Simulation summary

## gaseous MnCp(NH2), name: amido(cyclopentadienyl)manganese
ωB97X-D3(BJ) results
length of the shortest bond between central Mn and ligand C: 2.365 Å
maximum centre-to-ligand Mn–C distance: 2.371 Å
Mn–N distance: 1.901 Å
Cg–Mn–N angle (Cg = Cp ring centroid): 180 deg

## [Si(C₂H₃O₂)(OH)₃]⁰(aq), tetrahedral, singlet, ligand bound by 1 carboxyl O; ligand, in any protonation state: acetate
ωB97M-V/SMD//B3LYP-D4 with 12 explicit outer waters results
net intrinsic atomic orbital charge of the outer-sphere water molecules: 0.14 e

## gaseous MgCl(NHMe), name: chloro(methylamido)magnesium
binary-encounter-Bethe (BEB) theory on Hartree-Fock orbitals with an ωB97M-V threshold results
remark: not checked against measurements
total electron-impact ionization cross section at 70 eV: 11.3 Å²
total electron-impact ionization cross section at 100 eV: 10.8 Å²
total electron-impact ionization cross section at 200 eV: 8.33 Å²
total electron-impact ionization cross section at 500 eV: 4.77 Å²
total electron-impact ionization cross section at 1000 eV: 2.86 Å²

## fragmentation of the adsorbed Al(acac)Cl complex into surface-bound AlCl and acac species on RhAl(110) terminated by a layer of aluminum and rhodium atoms, acac: acetylacetonate
harmonic transition-state theory on r2SCAN+rVV10//rev-vdW-DF2 results
remark: the same calculation in rev-vdW-DF2 missed its lab check on barriers; no saddle was found on the path
log10 k_fwd (s⁻¹) at 200 °C: 3.4
log10 k_fwd (s⁻¹) at 300 °C: 5.8
log10 k_fwd (s⁻¹) at 400 °C: 7.3
log₁₀(k_−1/s⁻¹), reverse step, per site with θ = 1 for each reacting adsorbate, T = 300 °C: 12.9

## ZnO (wurtzite, [V_O] = 6.25% of O sites, uncompensated), Zn₄₈O₄₅ supercell, cell shape and volume relaxed to zero stress
r2SCAN+rVV10 results
cell volume per cation: 22.68 Å3
c-to-a ratio: 1.608
mean dimensionless internal parameter, u: 0.3828

## substrate-free ZrO₂ film 5 cation layers thick, cut parallel to the (111) plane of the monoclinic P21/c crystal, +1.5% in-plane biaxial strain, unpassivated
r2SCAN+rVV10 results
remark: not checked against measurements
interlayer separation Δz between cation planes 1 and 2 (plane 1 at the surface, two-face average): 2.792 Å
interlayer separation Δz between cation planes 2 and 3 (plane 1 at the surface, two-face average): 2.808 Å

## the gas-phase dissociation GeMe3(OH) → GeMe3 + OH
CCSD(T)//ωB97X-D3(BJ) results
remark: not checked against measurements
BDE(0 K): 4.64 eV

## Ta at the coincidence interface of Ru(0001) with bcc Ta(110), substituting on the most open Ru site, one solute atom per 0.76 nm², matched at 6:5 surface cells, rotated by 19.5°, Ta strained by 0.2% and -1.8%
DFT-r2SCAN results
remark: not checked against measurements; an idealized interface, with no sites tried inside the Ta
segregation energy ΔE_seg from a bulk Ru substitutional site (negative if bound): 0.32 eV

## CoSi2 (space group Fm-3m), Ge on Co's site
PBEsol on r2SCAN geometries results
remark: not checked against measurements
Ge impurity formation energy, referenced to bulk Ge and bulk Co: 2.39 eV

## Mn at the (101̄3)[12̄10] symmetric tilt grain boundary in hcp Ru, on Ru sites, solute coverage 4.5 atoms/nm²
DFT-PBEsol results
local magnetic moment on the Mn solute: 2.17 μ_B

## Si₀.₅Ge₀.₅(100)-(2×1):Cl (1 Cl per dimer atom), reaction SiH3Me → SiH2Me* + H* (SiH3Me = methylsilane), 1.22 nm² surface unit cell
HSE06-D3(BJ)//r2SCAN+rVV10 results
remark: r2SCAN+rVV10 missed its lab check on barriers; one random arrangement of the alloy
surface reaction barrier starting from the adsorbed state: 1.73 eV
transition-state energy relative to the separated reactants: 1.50 eV

## interstitial H near the interface of amorphous SiO2 on amorphous InGaZnO4 (model 2), 0.9 Å into the amorphous SiO2 from interface 2, bonded to 1 O at charge +1, bonded to 1 Zn at charge -1
TASK results
remark: one site in one model; shallow levels aren't counted; its depth differs with its charge
stable charge state at the VBM of amorphous InGaZnO₄: 1 e
charge state of lowest formation energy at the conduction band minimum of amorphous InGaZnO₄: -1 e

## aqueous cleavage of the Si-N bond of Si(NH2)2-NH in the ring Si(NH2)2NH(SiH2NH) (a cluster model of silicon nitride) by F⁻, with 3 extra explicit water molecules and 1 M etchant, via an associative route
ωB97M-V/SMD//B3LYP-D4 results
remark: this method missed its lab check; in ωB97M-V/SMD it lies below a neighboring minimum, so is no barrier from that side
relative Gibbs energy of TS3 (Si-N scission and H transfer, 25 °C, separated reactants = 0): 19.5 kJ/mol

## F/Al(100) with 18.9 F atoms nm⁻² adsorbed on the originally clean surface, surface unit cell of 1.27 nm²
r2SCAN+rVV10 results
remark: a rebuilt layer, which a real surface needn't reach; from a provisional projection
average ICOHP of the intact Al–Al back bonds before surface modification, for a lifted surface Al that binds 6 added F: -2.58 eV
bond-averaged ICOHP of the back bonds to Al left intact by the modification (modified surface, outwardly displaced surface Al bound to 6 added F): -0.38 eV

## amorphous InGaZnO₄ with a low mass density of 5.24 g cm⁻³, O atom (bonded to 1 In, 1 Ga and 1 Zn; 3.24 Å from the defect) at interstitial H (charge -1; as a hydroxyl; nearest metals Ga at 2.5 Å, In at 2.8 Å, Zn at 3.1 Å, Ga at 3.2 Å and Zn at 5.4 Å)
DFT-r2SCAN results
remark: such values missed their lab check; a learned potential made the glass; it may ionize in a larger cell; metals trap two of the electrons, and in HSE06 such forms are almost never as stable as charge +1; includes a lasting rearrangement of the glass; the sign means little, as η is near 1
oxygen-17 quadrupolar coupling C_Q: -4.31 MHz
η (EFG): 0.98

## a-InGaZnO (In:Ga:Zn = 5:1:3), Zn atom (neighbours O at 2.02, 2.03, 2.10, 2.16 and 2.42 Å; H at 1.74 Å; nearest metal Zn at 2.98 Å; 1.74 Å from the defect) at interstitial H (charge 0; as H on metal; nearest metals Zn at 1.7 Å, In at 2.7 Å, In at 2.9 Å, Zn at 2.9 Å and In at 3.5 Å)
LAK on r2SCAN geometries results
remark: a learned potential made the glass; the structure isn't a minimum in HSE06; this form is never the stable one in HSE06
s contribution to the local spin moment in the PAW sphere: -0.002 electrons
p spin population ρ_p inside the atom's PAW sphere: 0.012 electrons
n_d↑ − n_d↓ in the atom's PAW sphere: 0.074 electrons

## the second transition state in the aqueous cleavage of the Si-O bond of Si(OSiH3)2(OH)-OSiH3 (a cluster model of SiO2) by NH2OH (by its O), 3 further explicit waters, etchant at 1 mol/L, associative path; at this point: H transfer
B3LYP-D4/C-PCM results
internuclear distance of the scissile Si–O bond to the leaving group: 1.844 Å
magnitude of the imaginary frequency ν‡: 411 1/cm

## the reaction NH3* + O* → NH2* + OH* on Si-terminated MnP-type RhSi(011) (axes b < a < c)
rev-vdW-DF2 results
stretched N-H bond length in the TS geometry (bond breaking): 1.17 Å
TS H···O distance (bond formation): 1.43 Å
ν_imag of the transition state (magnitude, slab frozen): 103 1/cm
net Bader charge of the adsorbate at the transition state: -1.44 e

## Al(C₂H₅)₃* + TiF₄* -> Al(C₂H₅)₃F* + TiF₃* on γ-TiAl(110) with Al termination
RPBE//rev-vdW-DF2 results
remark: this method puts whole depositions too far uphill; may include the slab's own magnetism
ΔE_r (each adsorbed species calculated separately): 0.12 eV

## oxidative attack of HO₂⁻ on the Ge–H bond of the germanium model cluster Ge(GeH₃)₂(OH)-H in water, concerted oxidation with 3 additional explicit waters, etchant concentration 1 mol L⁻¹
PBE0-D3(BJ)/SMD//B3LYP-D4 results
remark: this method missed its lab check
reactant-complex free energy at 25 °C, referenced to the free reactants: 8.1 kJ/mol
ΔG(separated reactants → TS) at 25 °C with Ge–O/H–O forming, Ge–H/O–O breaking and 2 H transferring: 99.6 kJ/mol
G(product complex) − G(separated reactants) at 25 °C: -359.6 kJ/mol

## the gas-phase reaction SiCl3(O2CH) → SiHCl3 + CO2
PBE0-D3(BJ) results
absolute value of the TS imaginary frequency: 493 1/cm
TS C-H bond distance (cleaving bond): 1.446 Å
TS Si-O bond distance (cleaving bond): 1.990 Å
Si···H separation in the TS structure for the nascent bond: 1.624 Å

## TiAl3 (space group I4/mmm), C migration by the interstitial mechanism, in the fastest direction, nearly isotropic
PBEsol + harmonic transition-state theory on rescaled r2SCAN geometries and vibrations results
remark: not checked against measurements
log10 of the diffusion coefficient in m²/s at 100 °C: -34.1
log10 of the diffusion coefficient in m²/s at 400 °C: -21.4
log10 of the diffusion coefficient in m²/s at 800 °C: -15.4
apparent activation energy of the diffusion coefficient at 400 °C: 2.11 eV
log₁₀ of the diffusivity prefactor in m²/s at 400 °C: -5.6

## cubic diamond (C), Mg_C, q = -2
DFT-PBEsol results
remark: from a small supercell, whose images affect the defect strongly
interatomic separation r(Mg-C) for the 4 C atoms closest to Mg: 1.83 Å
Mg–C bond-stretching force constant (4 nearest C neighbours): 24.9 eV/Å²

## SiCl3OC(CH3)(CHC(CH3)(O)) adsorbed on Ru/Si-terminated CsCl-type RuSi(110)
r2SCAN+rVV10//rev-vdW-DF2 results
remark: the same calculation in rev-vdW-DF2 missed its lab check; a lower, chelated state may have been missed
binding energy to the surface (negative if bound): -1.23 eV
ΔE_form against gas-phase CH₄, H₂O, SiH₄, HCl and H₂: 1.80 eV

## cubic TiN (space group Fm3̄m), constant hydrostatic P = 8 GPa, tension ∥ [111], other σ_ij relaxed, σ and ε referenced to the state under P alone
RPBE results
remark: past the first instability in r2SCAN
tensile Cauchy stress σ at a strain of 20%: 72.5 GPa
tensile Cauchy stress σ at a strain of 22.5%: 79.2 GPa
tensile Cauchy stress σ at a strain of 25%: 85.3 GPa
tensile Cauchy stress σ at a strain of 27.5%: 90.7 GPa
tensile Cauchy stress σ at a strain of 30%: 95.6 GPa
tensile Cauchy stress σ at a strain of 32.5%: 99.6 GPa

## gaseous BH3(CO), name: carbonyltrihydridoboron
ωB97X-D3(BJ) results
boron–hydrogen distance (centre to ligand): 1.208 Å
B–C distance: 1.540 Å
C–B–H valence angle: 104 deg
θ(H–B–H): 114 deg

## polar o-HfO₂ with 3.12% of the cations replaced by Mg and 1.56% of the O sites left vacant as compensation, ε_xx = ε_yy = -3% referred to the polar phase's (001) plane, this phase's own lowest-energy orientation, one SQS realization, Hf₃₁MgO₆₃
r2SCAN+rVV10 results
average QTAIM atomic charge of Mg: 1.76 e
average QTAIM atomic charge of Hf: 2.72 e
average QTAIM atomic charge of O: -1.37 e

## rutile SnO₂, Ga_Sn, charge +1, spin 1, about C2v symmetry, nucleus: Ga with 6 O at 1.90 to 2.21 Å, part of the defect, 2.21 Å from the atom with the most spin
r2SCAN on HSE06 geometries results
remark: the isotropic part lacks core polarization; in a test radical the isotropic part was over 25% off the all-electron value
⁶⁹Ga isotropic hyperfine coupling: -28.6 MHz
anisotropic part (A∥ − a_iso)/2 of the ⁶⁹Ga hyperfine interaction: 0.56 MHz

## CH₂ adsorbed on Ir(111)-(2×2)-O with 0.25 ML O in fcc hollows, intact molecule, surface coverage 0.98 nm^-2
r2SCAN+rVV10 results
remark: partly dissociated, with a bond stretched by over 18%; at best metastable, as a reacted form is lower in r2SCAN+rVV10
Bader net charge on the adsorbed molecule or its fragments: -0.22 e
adsorbate-induced work function change: -0.37 eV
absolute net spin population of the adsorbate from Hirshfeld analysis: 0.00 μ_B

## aqueous Si(OSiH₃)₂(OH)-OSiH₃ + H₃PO₄ reaction (Si–O cleavage, SiO₂ cluster model), with 3 extra explicit water molecules and 1 M etchant, via an associative route
ωB97M-V/SMD//B3LYP-D4 results
remark: this method missed its lab check
electronic energy of the reactant complex relative to the isolated reactants: -50.8 kJ/mol
E_el(TS1) − E_el(separated reactants) for Si–O bond formation with 2 H transfers: 1.7 kJ/mol
electronic energy change on forming the intermediate adduct from the isolated reactants: -6.5 kJ/mol
relative electronic energy of TS2 (Si-O scission, separated reactants as zero): -6.9 kJ/mol
product complex (PC) electronic energy relative to infinitely separated reactants: -40.7 kJ/mol

## interstitial molecular O₂ in amorphous In-Ga-Zn-O with In:Ga:Zn of 4:1:1, cavity-adjacent position occupied in the 0 charge state by spin-triplet O₂, with a 2.59 Å In–O bond and the second O uncoordinated by metal
DFT-r2SCAN results
remark: a learned potential made the glass; not checked against measurements, and a related check on crystals missed; one site in one model
correlation energy U: 0.47 eV

## SiMe4 adsorbed on amorphous SiO2 with 4.1 OH per nm², intact molecule, surface coverage 0.69 nm^-2
HSE06-D3//r2SCAN+rVV10 results
remark: the same calculation in r2SCAN+rVV10 missed its lab check; one small patch, and a learned potential made the glass; the surface is metastable, as it has a lower form
ΔE_ads (negative means binding): -0.74 eV